DFT results

## D019 Ni3In
PBE results
total magnetic moment per atom: 0.14 Bohr magnetons per atom

## Ta3CoB3 [No. 63]
r2SCAN results
total magnetic moment per atom: 0.00 Bohr magnetons per atom

## Ni2MnF6 [No. 136]
PBE+U results
total magnetic moment per atom: 0.00 Bohr magnetons per atom

## silver copper sulfide [No. 63]
r2SCAN+rVV10 results
total magnetic moment per atom: 0.00 Bohr magnetons per atom